Calculated properties

## ordered SiI0.5Cl0.5 (space group P3m1, #156)
HSE06 results
calculated direct gap Eg^dir: 1.49 eV

## Br5KSn2 (space group I4/mcm, #140)
HSE06 results
calculated direct gap Eg^dir: 3.15 eV